Simulation summary

formula & symmetry & case & functional & remark & result \\
\hline
GeSi$_2$ & I4$_1$/amd, #141 & - & DFT (LDA) & - & volume per atom 20.5 Å^3/atom \\
MgHg$_4$STe$_4$ & Imm2, #44 & - & PET-OMat-S (machine-learned potential) & - & Voigt–Reuss–Hill shear modulus 13.86 GPa; VRH Young's modulus 36.77 GPa; ν$_H$ 0.326; aggregate compressional wave velocity V$_P$ 2.834 km/s; transverse elastic wave velocity in the polycrystal 1.439 km/s; Debye temperature from elastic constants 148.3 K \\
Al$_2$GaB$_2$P$_5$ & Cm, #8 & uniaxially strained by +3% along [010] & DFT (LDA) & - & strain energy per atom 7.833 meV atom⁻¹; σ$_{uniaxial}$ (tensile > 0) 5.086 GPa \\
BaCaCuGe & R3m, #160 & - & DFT (PBEsol) & - & (ρλ)_avg over directions 22.53 10⁻¹⁶ Ω m²; basal-plane ρλ 18.05 10⁻¹⁶ Ω m²; ρ × λ parallel to the c axis 44.76 10⁻¹⁶ Ω m²; ν$_H$ 0.300 \\
CaGa$_2$Se$_4$ & I422, #97 & - & DFT (LDA) & - & hole effective mass (harmonic mean over directions) 0.552 m₀ \\
ScRhFeCd & F-43m, #216 & - & DFT (LDA) & - & ΔE$_f$ -0.19 eV/atom \\
In$_4$GaAs$_4$P & Imm2, #44 & - & optB86b-vdW & doubtful: it includes the strain energy of another functional's geometry & enthalpy of mixing ΔH$_{mix}$ from the Imm2 end members Ga$_5$As$_4$P and In$_5$As$_4$P 13.78 meV atom⁻¹ \\
CaPdGa$_2$Pb & I4mm, #107 & - & DFT (r2SCAN) & without LO-TO splitting & highest-frequency Γ mode without LO–TO splitting 189 1/cm \\
Rb$_2$Na$_2$HgAs$_2$ & R-3m, #166 & - & DFT (PBEsol) & - & C$_{33}$ 39.27 GPa; C$_{44}$ 2.28 GPa; aggregate compressional wave velocity V$_P$ 2.452 km/s \\
RhIr$_2$ & I4/mmm, #139 & cell parameters taken from RhCu$_2$ & DFT (r2SCAN) & - & basal-plane ρλ 3.372 10⁻¹⁶ Ω m²; ρ × λ parallel to the c axis 4.613 10⁻¹⁶ Ω m² \\
Cs$_3$TaO$_2$S$_2$ & Imm2, #44 & at a pressure of 2 GPa & DSH & - & calculated lowest direct bandgap 5.814 eV \\
LaLuY2O6 & Pm & - & r²SCAN0 & doubtful: it includes the strain energy of another functional's geometry & enthalpy of mixing ΔH$_{mix}$ from the P2/m end members LaYO$_3$ and LuYO$_3$ 4.732 meV atom⁻¹ \\
GaAl$_6$BN$_8$ & F-43m, #216 & at a pressure of 3 GPa & PBE0 & - & calculated band gap 5.22 eV \\
HfSn$_2$O$_6$ & P-31m, #162 & [0001] axis strained by +2.4%, remaining dimensions unchanged & DFT (LDA) & without LO-TO splitting & highest-frequency Γ mode without LO–TO splitting 701 1/cm \\
Al$_4$Sn$_2$TeS & I-4, #82 & - & DFT (r2SCAN) & doubtful & hole effective mass (harmonic mean over directions) 0.513 m₀ \\
Ba$_3$SnS$_4$ & Pmm2, #25 & at a pressure of 4 GPa & DFT (PBEsol) & - & volume per atom 26.6 Å^3/atom \\
NaSrHgBi & F-43m, #216 & - & DFT (LDA) & without LO-TO splitting & highest-frequency Γ mode without LO–TO splitting 143 1/cm \\
YLaSi$_2$ & Pmc2$_1$, #26 & - & DFT (r2SCAN) & - & λ$_{ep}$ 0.363; electron MFP at 300 K 4.434 nm \\
CuAl & P6/mmm, #191 & - & DFT (r2SCAN) & - & lowest zone-center optical phonon frequency (negative if imaginary) 79.49 1/cm \\
ZrMoN$_2$ & Pmmn, #59 & cell parameters taken from ZrTiN$_2$ & DFT (r2SCAN) & - & average distance from each atom to its closest neighbor 2.190 Å; average of the 6 shortest interatomic distances from the Mo site 2.205 Å \\
Ta$_5$Ru & Cmmm, #65 & uniaxially strained by +4.5% along [100] & PET-OMat-S (machine-learned potential) & - & volume per atom 17.7 Å^3/atom \\
BeInAlSe2S2 & C2 & - & hybrid DFT (HSE06) & - & volume per atom 22.5 Å^3/atom \\
AgHg$_2$InSe$_4$ & I-42m, #121 & ε$_{biax}$ = -3% in the (001) plane & DFT (r2SCAN) & - & volume per atom 28.3 Å^3/atom \\
RhPtNiAl$_3$ & P3m1, #156 & - & MACE-MPA-0 (machine-learned potential) & - & Voigt–Reuss–Hill shear modulus 32.41 GPa; VRH Young's modulus 91.82 GPa; C$_{11}$ 276.9 GPa; C$_{12}$ 150.1 GPa; C$_{13}$ 124.7 GPa; C$_{33}$ 297.3 GPa \\